| crystal | system | theory | remark | transition level above valence band of 4H-SiC (0/-2) [eV] | transition level above valence band of 4H-SiC (-1/-2) [eV] |
|---|---|---|---|---|---|
| C substituting for Si close to the interface between SiO2 and 4H-SiC(1-100) | 2.8 Å into the 4H-SiC from interface 1, at a site bonded to 4 C | DFT-r2SCAN | one site in one model; one charge is only metastable; not converged with the cell's size; the same calculation in HSE06 missed its lab check | 2.95 | 2.98 |